C-type Lu2O3(100) with a cubic CaO(100) overlayer by r2SCAN+rVV10 with HSE06 band edges -> valence offset (film less substrate) 0.175 eV, conduction offset (film less substrate) -0.229 eV
lanthanum nickel dicarbide [Amm2, orthorhombic] by r2SCAN -> bulk modulus 141 GPa